Simulation summary

TASK gives a neutral H interstitial in V2O5 in Cc (28-atom cell) a net spin moment of the cell of 1 μB and a largest spin moment on one atom of 0.554 μB.